Crystal; Case; Functional; Ni Hirshfeld charge [e]; Hirshfeld (stockholder) charge of coordinated OH [e]; Hirshfeld charge on the 1-dimethylamino-2-propoxo ligand [e]; Unpaired spin population on nickel from Hirshfeld analysis; OH ligand Hirshfeld spin population; Hirshfeld spin population on the 1-dimethylamino-2-propoxo ligand
gaseous Ni(OH)(dmap)⁺; doublet, cation of: (1-dimethylamino-2-propoxo)(hydroxo)nickel; ωB97X-D3(BJ); 0.53; -0.10; 0.58; 0.70; 0.14; 0.16